Crystal; Space group; Case; Theory; Electron effective mass [m_0]
HfPtSn; #216; -; DFT (r2SCAN); 0.76
ordered GeS₀.₅Se₀.₅; #31; biaxially strained by -1.5% in the (010) plane; GLLB-SC; 0.31
ZrSnS₃Se; #156; -; PBE+D3(BJ); 0.44
BaAl2HfO6; R32; -; DFT-PBEsol; 0.52